Calculated properties

Within DFT-r2SCAN, Ga3K (I-4m2, #119) (temp. 600 K) is found to have a median MFP of heat-carrying phonons of 11 nm, a median heat-carrier speed of 2.3 km/s and a median τph (heat carriers) of 4.4 ps.
P-type carriers in BiCa4SbS (I4mm, #107) was studied in HSE06 + SOC, where its thermoelectric power at 900 K and a carrier density of 1e+18 cm⁻³ equals 537 μV/K, its thermoelectric power at 900 K and a carrier density of 1e+19 cm⁻³ equals 348 μV/K, its thermoelectric power at 900 K and a carrier density of 1e+20 cm⁻³ equals 174 μV/K and its thermoelectric power at 900 K and a carrier density of 1e+21 cm⁻³ equals 55 μV/K.
Ba3As2P (P-62m, #189) was studied in r2SCAN+rVV10, where its root mean square atomic displacement (Ba, ∥ c, 298 K) equals 0.108 Å, its rms displacement of Ba perpendicular to c at 298 K equals 0.107 Å, its root mean square atomic displacement (As, ∥ c, 298 K) equals 0.106 Å, its rms displacement of As perpendicular to c at 298 K equals 0.116 Å, its root mean square atomic displacement (P, ∥ c, 298 K) equals 0.101 Å and its rms displacement of P perpendicular to c at 298 K equals 0.122 Å.
MnP2O7 (P21, #4) (temp. 600 K) was studied in r2SCAN+U, where its lattice thermal conductivity along the a axis equals 3.3 W/(m K), its κph ∥ b equals 2.1 W/(m K) and its lattice thermal conductivity κl in the c direction equals 2.7 W/(m K).
Within r2SCAN+rVV10, SnSO4 (tin(II) sulfate) (Pnma, #62) (remark: without LO-TO splitting) is found to have a highest optical phonon frequency at Γ of 1241 1/cm.
Cu2PSe4 (I-42m) was studied in DFT-r2SCAN, where its ωp equals 2.4 eV, its ⟨v_F²⟩^(1/2) equals 0.21 ×10⁶ m/s, its ω_log equals 12 meV, its ħω̄_2 equals 20 meV, its Eliashberg function moment 2∫ω α²F(ω) dω equals 210 meV² and its median phonon energy weighted by α²F(ω)/ω equals 10 meV.
Within DFT-r2SCAN, Ga2SrSiO6 (C2/c, #15) (remark: has imaginary modes) is found to have a min. phonon freq. (imag. as negative) of -36 1/cm, a max. phonon frequency of 1105 1/cm and a frequency of the uppermost LO branch as q → 0 of 1105 1/cm.
Within HSE06 + SOC, holes in alpha-MoSi2 (I4/mmm) is found to have a thermoelectric power at room temperature and a carrier density of 1e+18 cm⁻³ of 2 μV/K, a thermoelectric power at room temperature and a carrier density of 1e+19 cm⁻³ of 2 μV/K, a thermoelectric power at room temperature and a carrier density of 1e+20 cm⁻³ of 2 μV/K and a thermoelectric power at room temperature and a carrier density of 1e+21 cm⁻³ of 3 μV/K.